DFT results

Within GFN1-xTB (tight binding), ordered PbS₀.₂Se₀.₄Te₀.₄ (space group R3m, no. 160) is found to have a total energy with respect to the R-3m configuration with 29% unlike-atom pairs of -2.422 meV atom⁻¹.